clean amorphous HfO2 after addition of HBr at 10.0 nm⁻², recoil ejection of H3O from the surface, E_recoil = 6.074 eV applied to H3O as a whole along the outward surface normal, no covalent bond to the surface, O 1.36 Å below the topmost atom, 1.19 nm² surface cell, 0 K, one trajectory; r2SCAN molecular dynamics (remark: a learned potential made the glass); outward z-displacement of H3O at time 6.65 fs 0.52 Å; outward z-displacement of H3O at time 13.52 fs 1.04 Å; outward z-displacement of H3O at time 20.25 fs 1.54 Å; outward z-displacement of H3O at time 26.98 fs 2.02 Å; outward z-displacement of H3O at time 34.29 fs 2.53 Å; outward z-displacement of H3O at time 41.39 fs 3.00 Å